{"formula": "VTaO4", "sg": "I-4m2", "case": "(100) surface, 5.8 Å film", "xc": "DFT-PBEsol", "net moment [μB/atom]": 0.29}
{"formula": "orthorhombic Ga5As4Sb (100)", "sg": "#44", "case": "8.2 Å thick layer", "xc": "DFT-PBEsol", "ionization energy [eV]": 4.89}
{"formula": "trigonal FeScGe", "sg": "#157", "case": "ruthenium substituting for iron, 1/9 substitution", "xc": "DFT-r2SCAN", "density of states within about 0.4 eV of the Fermi level [states/eV per atom]": 0.545, "spin polarisation near the Fermi level [%]": -30.85, "net spin moment of the cell [μB]": 20.6, "largest spin moment on one atom [μB]": 2.921}
{"formula": "BaSrF2Cl2", "sg": "Imma", "xc": "DFT-PBE", "longitudinal speed of sound in a polycrystal [km/s]": 4.039, "transverse speed of sound in a polycrystal [km/s]": 2.116, "elastic Debye temperature [K]": 250.4}
{"formula": "tetragonal Ba2S3", "sg": "#109", "observed": "a = 6.112, c = 15.95 Å (single crystal, X-ray diffraction), density 4.13 g/cm³ (single crystal, X-ray density, X-ray diffraction)", "xc": "DFT-PBE", "lattice constant a [Å]": 6.098, "lattice constant c [Å]": 16.14, "density [g/cm³]": 4.105, "mean distance to the nearest neighbour [Å]": 2.728, "shortest distance between two atoms [Å]": 2.110}
{"formula": "A15 SnTa3", "xc": "WC", "remark": "doubtful", "density of states within about 0.4 eV of the Fermi level [states/eV per atom]": 0.926}
{"formula": "Hf3TiCN3", "sg": "R3m", "xc": "PET-OMAD-S (machine-learned potential)", "bulk modulus [GPa]": 245}
{"formula": "CsCl", "sg": "Pm-3m", "xc": "DFT (LDA)", "highest zone-centre vibration of the computed cell [cm⁻¹]": 138.3}
{"formula": "monoclinic Sn2SiGe3N8", "sg": "#6", "xc": "PET-OMat-S (machine-learned potential)", "bulk modulus [GPa]": 110}
{"formula": "Laves phase Bi2K", "case": "cesium substituting for potassium, 1/8 substitution", "xc": "PET-OMat-S (machine-learned potential)", "substitution energy [eV]": 0.02}
{"formula": "orthorhombic TiHfSi4", "sg": "#38", "case": "gallium substituting for silicon (site 3 of 4), 12.5% Ga doping", "xc": "DFT-PBE", "lattice constant a [Å]": 3.634, "lattice constant b [Å]": 3.644, "lattice constant c [Å]": 14.08, "mean distance from the doped site to its 8 nearest neighbours [Å]": 2.683, "change in volume per atom [%]": 1.060}
{"formula": "Ag", "sg": "Fm-3m", "case": "Au substituting for Ag, 1 in 27", "xc": "r²SCAN+SOC", "remark": "doubtful: it includes the strain energy of another functional's geometry", "substitution energy [eV]": -0.23}
{"formula": "Hf2CO", "sg": "R-3m", "case": "(10-10) surface, 4.7 Å film", "xc": "DFT-r2SCAN", "density of states within about 0.2 eV of the Fermi level [states/eV per atom]": 0.376}
{"formula": "Al2S3", "sg": "R-3c", "case": "(10-11) surface, 5.0 Å film", "xc": "HSEsol", "ionization energy [eV]": 6.96}
{"formula": "orthorhombic SnSiO4 (110)", "sg": "#20", "case": "15.8 Å thick layer", "xc": "DFT-PBE", "surface energy [J/m2]": 0.53}
{"formula": "Al5B2P7", "sg": "Cm", "case": "neutral Al vacancy (site 1 of 3), 28-atom cell, from the pure elements", "xc": "PBEsol+D3(BJ)", "remark": "doubtful: it includes the strain energy of another functional's geometry", "defect formation energy [eV]": 3.37}
{"formula": "orthorhombic GeSc2SeTe3 (100)", "sg": "#44", "case": "5.8 Å thick layer", "xc": "DFT-PBE", "mean distance to the nearest neighbour [Å]": 2.706, "distance between the film's outermost nuclei [Å]": 3.919, "shortest distance between two atoms [Å]": 2.523}
{"formula": "Li2RuSb2", "sg": "Cmcm", "case": "(010) surface, 7.0 Å film", "xc": "DFT-PBEsol", "density of states within about 0.2 eV of the Fermi level [states/eV per atom]": 0.409}
{"formula": "monoclinic TaScO4", "sg": "#12", "xc": "DFT-PBEsol", "energy of formation [eV/atom]": -3.26}
{"formula": "orthorhombic Ti4HfN5", "sg": "#71", "xc": "r²SCAN+rVV10", "density of states within about 0.2 eV of the Fermi level [states/eV per atom]": 0.384}
{"formula": "rhombohedral AlAg (11-20)", "sg": "#166", "case": "10.2 Å thick layer", "xc": "PBE+D3(BJ)", "work function [eV]": 4.29}
{"formula": "NbC", "sg": "I4/mmm", "case": "under +1.6% of biaxial strain in the (001) plane", "xc": "DFT-PBE", "lattice constant a [Å]": 3.221, "lattice constant c [Å]": 4.453}
{"formula": "InP", "sg": "P63/mmc", "case": "(10-10) surface, 13.4 Å film", "xc": "DFT-PBE", "mean distance to the nearest neighbour [Å]": 2.759, "distance between the film's outermost nuclei [Å]": 12.46, "shortest distance between two atoms [Å]": 2.748}
{"formula": "Ni3Sn", "sg": "Pmmn", "case": "(100) surface, 4.2 Å film", "xc": "DFT-PBEsol", "density of states within about 0.2 eV of the Fermi level [states/eV per atom]": 1.463}